Simulation summary

B4 zinc(II) oxide, vacant O site complexed with a N dopant on an O site, charge +2, spin 1/2, about Cs symmetry, nucleus: Zn with 1 N at 1.94 Å and 3 O at 1.98 Å, 1.94 Å from the atom with the most spin; PBEsol on HSE06 geometries (remark: the isotropic part lacks core polarization); isotropic part of the zinc-67 hyperfine coupling -16.7 MHz; b(⁶⁷Zn) (hyperfine convention A∥ = a + 2b) -2.78 MHz
IGZO (InGaZnO4) [P2/m, no. 10], Re dopant on a Ga site, Ga and Zn ordered in rows, charge +3, spin 1/2, about Cs symmetry, nucleus: Zn with 4 O at 1.91 to 2.10 Å, 3.34 Å from the atom with the most spin, mean of 2 alike; DD-PBE0 on HSE06 geometries (remark: the isotropic part lacks core polarization); isotropic part of the zinc-67 hyperfine coupling 1.91 MHz; b(⁶⁷Zn) (hyperfine convention A∥ = a + 2b) 0.14 MHz